DFT results

r2SCAN+D3(BJ)-ATM predicts that Na4Be4AsP3 in #107 has a mean electronic relative permittivity of 6.812 and a long-wavelength refractive index (mean over directions) of 2.610.

r2SCAN+D3(BJ)-ATM gives Y2CuAgSe4 in #8 a mean electronic relative permittivity of 7.563 and a long-wavelength refractive index (mean over directions) of 2.750.

PBEsol gives RbCdYBr3Cl3 in #1 a mean electronic relative permittivity of 2.986 and a long-wavelength refractive index (mean over directions) of 1.728.

r2SCAN+D4 gives Cs2LiAg3F6 in #5 a mean electronic relative permittivity of 2.787 and a long-wavelength refractive index (mean over directions) of 1.669.

EV93 predicts that MgCdZnWO6 in #146 has a mean electronic relative permittivity of 4.723, a long-wavelength refractive index (mean over directions) of 2.173 and a birefringence (extraordinary less ordinary index) of -0.057.

r2SCAN predicts that Cd2AlNO2 in #36 (remark: doubtful) has a mean electronic relative permittivity of 4.868 and a long-wavelength refractive index (mean over directions) of 2.206.

r2SCAN predicts that dilithium peroxide in #136 (under 6 GPa pressure) has a mean electronic relative permittivity of 2.553, a long-wavelength refractive index (mean over directions) of 1.598 and a birefringence (extraordinary less ordinary index) of -0.153.

PBEsol predicts that Pb2HfZrO6 in #146 (remark: doubtful: the cell may not be fully relaxed) has a mean electronic relative permittivity of 5.162.